Computed values

We ran HSE06+D3(BJ) on a 2D form of Hf2Sn3S9Se (Cm, monoclinic) (1 monolayer) and found that its CBM depth below vacuum is 5.07 eV.